DFT results

Q: What does PBE give for a Si dopant on an As site (SiAs) in Ag3AsO4 (silver(I) arsenate) (space group P-43n, cubic) (1 of 4 replaced) (remark: doubtful)?
A: The electronic density of states near the Fermi level (within about 0.4 eV) is 0.211 states/eV per atom.

Task: estimate the rev-vdW-DF2 result for a two-dimensional (2D) nanosheet of 2H-tungsten telluride (3-layer stack).
Answer: ionization energy 4.87 eV

Task: estimate the MACE-MPA-0 (machine-learned potential) result for MgAu2Al (space group P63/mmc).
Answer: K0 99 GPa

Task: estimate the PBEsol result for a L12 FeNi3(111) slab (space group Pm-3m, cubic) (4.0 Å thick).
Answer: spin polarization P close to the Fermi level -67.80 % and largest atomic spin magnetic moment 2.852 μB

Task: estimate the PBEsol result for Co2Rh (space group Immm, orthorhombic).
Answer: mean Fermi speed 3.014 10⁵ m/s and largest atomic spin magnetic moment 1.861 μB

Q: What does MS2 give for RbNaBeF4 (space group P63)?
A: The heat of formation is -3.02 eV per atom.

Q: What does PBEsol give for neutral Cu at an interstitial site (Cu_{i}) in CGe5Si5Sn (space group Pm, monoclinic) (24-atom supercell)?
A: The electronic density of states near the Fermi level (within about 0.4 eV) is 0.148 states/eV per atom.

Task: estimate the PET-OMAD-S (machine-learned potential) result for AuPt (space group P4/mmm, tetragonal).
Answer: V/N 15.9 A^3/atom

Q: What does r2SCAN give for Co2Ni2Pt (space group R3m, rhombohedral) (remark: doubtful: it includes the strain energy of another functional's geometry)?
A: The heat of formation is 0.03 eV per atom.

Task: estimate the PBEsol result for a CoNiSi2(110) slab (space group Pmm2, orthorhombic) (4.3 Å thick).
Answer: workfunction 4.99 eV

Q: What does LDA give for a two-dimensional (2D) nanosheet of SSe3W2 (space group C2/m, monoclinic) (2-layer stack)?
A: The ionization energy is 5.04 eV.

Q: What does r2SCAN give for the (001) surface of TiO2 (space group Pnma) (9.0 Å film)?
A: The mean nearest-neighbor separation is 1.845 Å, the separation of the film's two opposite outermost atomic planes is 7.781 Å and the minimum atomic pair distance r_min is 1.789 Å.

Task: estimate the PBEsol result for a HfRu4Si4Sr(010) slab (space group C2/m, monoclinic) (4.1 Å thick).
Answer: electronic density of states near the Fermi level (within about 0.2 eV) 0.839 states/eV per atom

Q: What does WC give for a BiRb3(0001) slab (space group P6_3/mmc, hexagonal) (5.8 Å thick)?
A: The surface energy per unit area is 0.24 J m-2.

Task: estimate the PBEsol result for CsH2AsO4 (CDA) (space group P2_1/m, monoclinic).
Answer: highest Γ-point phonon frequency of the simulation cell 2623 cm^-1

Q: What does PBEsol give for a Zn dopant on a Ga site (ZnGa) (site 2 of 5) in AlAs2Ga5P4 (space group P3m1, trigonal) (doped with 5% zinc)?
A: The cell length a is 3.879 Å, the lattice parameter c is 19.26 Å, the average bond length at the dopant site (4 nearest neighbors) is 2.349 Å and the atomic volume change ΔΩ/Ω0 is -0.164 %.

Q: What does r2SCAN give for a 3C-silicon carbide(110) slab (space group F-43m, cubic) (H-terminated 9.3 Å slab)?
A: The ionization energy is 5.29 eV.

Q: What does PBEsol give for an InN2Y(110) slab (space group P4/mmm, tetragonal) (4.8 Å thick)?
A: The electronic density of states near the Fermi level (within about 0.2 eV) is 0.098 states/eV per atom.

Q: What does r2SCAN+D3(BJ) give for a two-dimensional (2D) nanosheet of SSe3Sn2 (space group P2_1/m, monoclinic) (2-layer stack) (remark: doubtful)?
A: The electron effective mass m* is 0.33 mₑ.

Task: estimate the PW91 result for a Pb dopant on an In site (PbIn) in AlGa2InO6 (space group R3, rhombohedral) (1 of 4 replaced).
Answer: total spin moment ms of the cell 0.926 μB and largest atomic spin magnetic moment 0.209 μB

Q: What does MACE-MPA-0 (machine-learned potential) give for a Ba2CuO3(001) slab (space group Immm, orthorhombic) (19.4 Å thick)?
A: The surface energy per unit area is 0.42 J m-2.

Task: estimate the vdW-DF-cx result for C6Ta5Zr (space group P-3m1, trigonal).
Answer: electronic density of states near the Fermi level (within about 0.4 eV) 0.304 states/eV per atom

Q: What does LDA give for a two-dimensional (2D) nanosheet of HfSSe (space group P3m1, trigonal) (2-layer stack) (remark: doubtful)?
A: The ionization energy is 5.84 eV.

Q: What does MS2 give for a (001) film of TaSi2 (about 8 Å thick, with Al for the outermost Si)?
A: The calculated VBM–CBM gap is 0.00 eV.

Q: What does r2SCAN+D3(BJ) give for CdSiS3 (space group P3m1)?
A: The calculated VBM–CBM gap is 0.00 eV.

Q: What does r2SCAN give for GeSn (space group P6_3mc, hexagonal) (remark: doubtful)?
A: The electronic density of states near the Fermi level (within about 0.2 eV) is 0.016 states/eV per atom.

Task: estimate the PBEsol result for a neutral P vacancy (site 6 of 6) in TaNbP2 (space group Cm) (36-atom cell).
Answer: electronic density of states near the Fermi level (within about 0.4 eV) 0.311 states/eV per atom

Task: estimate the RPBE result for a theta-aluminum oxide(100) slab (space group C2/m, monoclinic) (5.8 Å thick).
Answer: ionization energy 6.84 eV

Q: What does rVV10 give for a neutral Te-site vacancy (VTe) (site 5 of 7) in BiGeSb3Te7 (space group P3m1, trigonal) (36-atom supercell)?
A: The mean outward displacement of first-shell atoms from the defect site is -0.059 Å and the greatest distance moved by any host atom is 0.660 Å.

Task: estimate the r2SCAN result for a film, in (110) orientation, of AlSb (aluminum antimonide) (thickness ≈ 9 Å, P substituted for the outermost Sb).
Answer: conduction band minimum below the vacuum level 4.26 eV

Q: What does r2SCAN give for MoO9ReW (space group P3m1, trigonal)?
A: The V/N is 13.6 A^3/atom.

Q: What does PBE give for a neutral native O interstitial (O_{i}) in hexagonal yttria (space group P-3m1, trigonal) (30-atom supercell, O-rich conditions) (remark: doubtful: it includes the strain energy of another functional's geometry)?
A: The defect formation enthalpy ΔHf is 0.82 eV.